According to GGA-PBE, the (11-20) face of Al2CS [R3m] (film thickness 8.6 Å) has a surface energy of 1.17 J/m². According to r²SCAN, the (100) face of GePb2 [I-4m2] (film thickness 9.3 Å) (remark: doubtful: it includes the strain energy of another functional's geometry) has a surface energy of 0.23 J/m². According to GGA-PBE, the (001) face of body-centered tetragonal Sn [I4/mmm] (film thickness 10.5 Å) has a surface energy of 0.40 J/m². As measured, Sn (I41/amd) has a mean surface energy of 0.673 J/m² (at melting point, in vacuum, zero creep). At the r²SCAN level, the (010) surface of Ag2PdO2 [Immm] (4.6 Å film) shows a surface energy of 0.94 J/m². At the GGA-PBE level, the (11-20) face of CoFe [P-6m2] (film thickness 7.4 Å) (remark: doubtful) shows a surface energy of 3.33 J/m². According to PBEsol+D3(BJ), the (110) face of fcc Al (film thickness 4.3 Å) (remark: doubtful: it includes the strain energy of another functional's geometry) has a surface energy of 1.52 J/m². Measurements on Al (Fm-3m) find a mean surface energy of 1.14 J/m² (in ultra high vacuum or helium). At the EAM (force field) level, the (010) face of Fe3CoPdNi [Amm2] (film thickness 5.6 Å) shows a surface energy of 1.72 J/m². According to GGA-PBEsol, the (001) surface of Cr [Im-3m] (5.6 Å film) (remark: doubtful) has a surface energy of 3.95 J/m². Experimentally, Cr (bcc, Im-3m) has a mean surface energy of 2.2 J/m². According to LDA, the (11-20) face of SnGe2S3 [P3m1] (film thickness 7.7 Å) (remark: doubtful: it includes the strain energy of another functional's geometry) has a surface energy of 0.37 J/m². At the revPBE level, the (11-20) face of AlVC2 [P63mc] (film thickness 4.9 Å) (remark: doubtful: it includes the strain energy of another functional's geometry) shows a surface energy of 2.04 J/m². At the revTPSS level, the (010) surface of Ga2AlAs3 [Imm2] (12.2 Å film) (remark: doubtful: it includes the strain energy of another functional's geometry) shows a surface energy of 0.58 J/m². According to PET-MAD-S 1.6 (machine-learned potential), the (11-20) face of GeSi4C [P3m1] (film thickness 3.6 Å) has a surface energy of 0.95 J/m². According to GGA-PBEsol, the (100) surface of AuCuIn4 [I422] (6.8 Å film) has a surface energy of 0.67 J/m². According to revPBE, the (010) surface of TiVSi4 [Amm2] (6.9 Å film) has a surface energy of 1.70 J/m². At the PET-MAD-S 1.6 (machine-learned potential) level, the (0001) surface of hcp Ru [P63/mmc] (17.0 Å film) shows a surface energy of 2.74 J/m². According to LDA, the (100) face of GaAl2P3 [I-4m2] (film thickness 5.8 Å) (remark: doubtful: it includes the strain energy of another functional's geometry) has a surface energy of 1.15 J/m². According to r2SCAN+rVV10, the (0001) face of α-quartz GeO2 [P3121] (film thickness 11.6 Å) (remark: doubtful: it includes the strain energy of another functional's geometry) has a surface energy of 0.64 J/m². According to GGA-PBE, the (11-20) surface of ScGaN2 [P3m1] (6.8 Å film) has a surface energy of 1.30 J/m². According to GGA-PBE, the (111) face of TeS3 [Im-3m] (film thickness 4.8 Å) has a surface energy of 0.00 J/m². According to MEAM (force field), the (100) face of CaMg [Cmmm] (film thickness 7.8 Å) has a surface energy of 0.63 J/m². At the SevenNet-l3i5 (machine-learned potential) level, the (11-20) face of akimotoite (MgSiO3) (film thickness 9.4 Å) shows a surface energy of 1.33 J/m². According to GGA-PBE, the (110) face of beta-Y2Si2O7 [C2/m] (film thickness 5.4 Å) has a surface energy of 1.01 J/m². According to GGA-PBEsol, the (11-20) face of ZrRuN2 [R-3m] (film thickness 4.9 Å) has a surface energy of 3.19 J/m². According to r²SCAN, the (11-20) face of InGaS3 [R3c] (film thickness 6.4 Å) has a surface energy of 0.37 J/m².